Calculated properties

Task: estimate the PBEsol result for the (0001) facet of VPt3 [#194] (8.9 Å film).
Answer: magnetic moment 0.18 μB/atom

Task: estimate the AM05 result for a Lu atom occupying an Ag lattice site (Lu(Ag)) in chalcopyrite silver aluminium sulfide (1 in 8) (remark: doubtful: it includes the strain energy of another functional's geometry).
Answer: substitution energy 0.49 eV

Q: What does PBEsol give for the (10-10) facet of Ni3Au2CuSn6 [#162] (12.2 Å film)?
A: The density of states within about 0.2 eV of the Fermi level is 0.549 states/eV per atom.

Task: estimate the PET-MAD-S 1.6 (machine-learned potential) result for SrPd2Sb [#62].
Answer: bulk modulus 82 GPa

Q: What does PBEsol give for a thin film exposing the (100) face of NbPt (about 9 Å thick, with V for the outermost Nb)?
A: The computed band gap is 0.00 eV.

Task: estimate the r2SCAN result for a neutral Sc vacancy defect (v(Sc)) (14-fold site) in Sc3Ir2Cu [#65] (24-atom cell, from the pure elements).
Answer: formation energy 3.69 eV

Task: estimate the HSE06 result for Cs6Na2Pb7Sb [#8] (middle pair).
Answer: computed widest gap near the Fermi level 0.498 eV and computed gap between filled and empty levels 0.498 eV

Q: What does rev-vdW-DF2 give for the (100) surface of Ti3Ta [Imm2] (5.6 Å film)?
A: The density of states within about 0.2 eV of the Fermi level is 1.681 states/eV per atom.

Task: estimate the PBEsol result for a neutral Zn interstitial (Zn(i)) in Cd3Zn5S4Se4 [#156] (48-atom cell, from the pure elements).
Answer: formation energy 1.78 eV

Q: What does r2SCAN give for an As atom occupying a Si lattice site (As(Si)) (next to 4 Ni) in VNiSi [#156] (1 in 12)?
A: The substitution energy is 0.59 eV.

Task: estimate the DD-r2SCANH result for Ca substituting for Sr in SrMg2Bi2 [P-1] (1 in 5).
Answer: computed widest gap near the Fermi level 0.711 eV and computed gap between filled and empty levels 0.711 eV

Q: What does r2SCAN give for the (001) facet of Ni2Cu [#141] (10.5 Å film)?
A: The work function is 4.84 eV.